Within HSE06, phosphorus incorporated on the carbon sublattice paired with chlorine incorporated on the carbon sublattice in 4H-silicon carbide (4H polytype, charge -1, spin 1/2, on the hexagonal site of C and the quasi-cubic site of C, about C1 symmetry, nucleus: Si with 4 C at 1.88 to 1.89 Å, 2.68 Å from the atom with the most spin) (remark: probably depends on the cell's size; rough, as it's sensitive to the k-mesh; the isotropic part lacks core polarization) is found to have a principal ²⁹Si hyperfine value (smallest in size) of -36.0 MHz, a principal ²⁹Si hyperfine value (middle in size) of -36.2 MHz and a principal ²⁹Si hyperfine value (largest in size) of -41.5 MHz.